DFT-PBEsol run on ScGa2AlN4 [Pmm2] (remark: without LO-TO splitting) finished: highest phonon wavenumber at q = 0 (without LO–TO splitting) = 716 1/cm
r²SCAN+D4 run on C5H4P2O3Se2 [P-1] (remark: without LO-TO splitting) finished: highest phonon wavenumber at q = 0 (without LO–TO splitting) = 2437 1/cm
optPBE-vdW run on CsPbSb [P63mc] (remark: without LO-TO splitting) finished: highest phonon wavenumber at q = 0 (without LO–TO splitting) = 134 1/cm
PET-OMat-S (machine-learned potential) run on Ta₂W₂Co [I4/mmm] (remark: not the ground state; without LO-TO splitting) finished: highest phonon wavenumber at q = 0 (without LO–TO splitting) = 202 1/cm
SevenNet-0 (machine-learned potential) run on VSi₄C₄Sn [Cm] (remark: without LO-TO splitting) finished: highest phonon wavenumber at q = 0 (without LO–TO splitting) = 824 1/cm
DFT-PBEsol run on half-Heusler TiCoAs (remark: without LO-TO splitting) finished: highest phonon wavenumber at q = 0 (without LO–TO splitting) = 294 1/cm
DFT-PBEsol run on LiZrPd₂ [P6₃/mmc] (remark: without LO-TO splitting) finished: highest phonon wavenumber at q = 0 (without LO–TO splitting) = 457 1/cm
DFT-r2SCAN run on Li₃PdGa₂Al₃ [P6̄2m] (remark: without LO-TO splitting) finished: highest phonon wavenumber at q = 0 (without LO–TO splitting) = 382 1/cm
SevenNet-0 (machine-learned potential) run on MgMnO3 [Cmcm] (remark: not the ground state; without LO-TO splitting) finished: highest phonon wavenumber at q = 0 (without LO–TO splitting) = 620 1/cm
CHGNet 0.3.0+D3(BJ) (machine-learned potential) run on C₁₈H₁₄O₂S₂ [P1̄] (remark: without LO-TO splitting) finished: highest phonon wavenumber at q = 0 (without LO–TO splitting) = 3224 1/cm
PET-OMat-S (machine-learned potential) run on InB₃N₄ [Cm] (remark: without LO-TO splitting) finished: highest phonon wavenumber at q = 0 (without LO–TO splitting) = 1199 1/cm
DFT-PBEsol run on GaAl6BN8 [P3m1] (remark: without LO-TO splitting) finished: highest phonon wavenumber at q = 0 (without LO–TO splitting) = 1123 1/cm
PBEsol+D3 run on Cs₃H₂F [Immm] (remark: without LO-TO splitting) finished: highest phonon wavenumber at q = 0 (without LO–TO splitting) = 635 1/cm
DFT-r2SCAN run on In₂PAs [P4̄m2] (remark: without LO-TO splitting) finished: highest phonon wavenumber at q = 0 (without LO–TO splitting) = 297 1/cm
DFT-PBEsol run on cubic zirconium dioxide [Fm3̄m] (remark: without LO-TO splitting) finished: highest phonon wavenumber at q = 0 (without LO–TO splitting) = 566 1/cm [measured: ZrO2 (monoclinic, P21/c): highest zone-centre phonon = 757 cm⁻¹ (highest Raman-active mode, Raman spectroscopy)]
DFT-r2SCAN run on Hg6TeS5 [P31m] (remark: without LO-TO splitting) finished: highest phonon wavenumber at q = 0 (without LO–TO splitting) = 272 1/cm
DFT-PBEsol run on CsCdBiBr₆ [P312] (remark: without LO-TO splitting) finished: highest phonon wavenumber at q = 0 (without LO–TO splitting) = 162 1/cm
DFT-PBEsol run on CdWN₂ [P6₃/mmc] (remark: without LO-TO splitting) finished: highest phonon wavenumber at q = 0 (without LO–TO splitting) = 656 1/cm
DFT-PBEsol run on Ta₂Nb₂Ru₅ [Immm] (remark: without LO-TO splitting) finished: highest phonon wavenumber at q = 0 (without LO–TO splitting) = 236 1/cm
DFT-r2SCAN run on HfTa [Pm3̄m], -1.5% biaxial strain in the (001) plane (remark: without LO-TO splitting) finished: highest phonon wavenumber at q = 0 (without LO–TO splitting) = 141 1/cm
PET-OMAD-S+D3(BJ) (machine-learned potential) run on La5Sc3Sb8 [R-3m] (remark: without LO-TO splitting) finished: highest phonon wavenumber at q = 0 (without LO–TO splitting) = 190 1/cm
SevenNet-0 (machine-learned potential) run on Co₇GeSi₆ [P4/mmm] (remark: without LO-TO splitting) finished: highest phonon wavenumber at q = 0 (without LO–TO splitting) = 363 1/cm
MACE-MPA-0 (machine-learned potential) run on HfMnIr2Co2Al2 [P-4m2] (remark: without LO-TO splitting) finished: highest phonon wavenumber at q = 0 (without LO–TO splitting) = 347 1/cm
MACE-MPA-0 (machine-learned potential) run on Cu₂CdSiSe₄ [Ama2] (remark: without LO-TO splitting) finished: highest phonon wavenumber at q = 0 (without LO–TO splitting) = 352 1/cm